r²SCAN+U gives orthorhombic TlMnBr3 (Pnma) an energy of formation of -1.14 eV/atom. r²SCAN+D4 predicts that tetragonal Au6SeS2 (P4_2/nnm) has an energy of formation of -0.03 eV/atom. r²SCAN predicts that Na2Mo5O16 (Fmm2) has an energy of formation of -2.08 eV/atom. r²SCAN predicts that tetragonal CaMoO4 (calcium molybdenum oxide) (I4_1/amd) has an energy of formation of -2.71 eV/atom. As measured, CaMoO4 (I41/a) has a formation enthalpy of -372.3 kcal/mol (298 K).